Crystal & Case & Theory & Remark & E$_{form}$ per adsorbate (mean, 1.0 nm⁻², reference states CH$_4$(g), H$_2$(g)) [eV] & E$_{form}$ per adsorbate (mean, 2.0 nm⁻², reference states CH$_4$(g), H$_2$(g)) [eV] & E$_{form}$ per adsorbate (mean, 3.0 nm⁻², reference states CH$_4$(g), H$_2$(g)) [eV] & E$_{form}$ per adsorbate (mean, 4.0 nm⁻², reference states CH$_4$(g), H$_2$(g)) [eV] & E$_{form}$ per adsorbate (mean, 5.0 nm⁻², reference states CH$_4$(g), H$_2$(g)) [eV] & E$_{form}$ per adsorbate (mean, 6.0 nm⁻², reference states CH$_4$(g), H$_2$(g)) [eV] \\
\hline
an adlayer of CH3C on Al-terminated NiAl(100) & 1.0 nm² cell & RPBE//rev-vdW-DF2 & not checked against measurements & 1.87 & 1.90 & 2.06 & 2.29 & 2.45 & 2.59 \\